Calculated properties

ZnO, doped with 10^16.5 cm⁻³ Li, grown at 800 °C with anion share 1 and 10^−1 bar of hydrogen, annealed at 750 °C by r²SCAN (remark: hydrogen from H2 or its compound with the anion, whichever gives it the lower chemical potential) -> 300 K Fermi level 0.233 eV, E_A − E_V 0.234 eV, supersaturation of the dopant -1.44 eV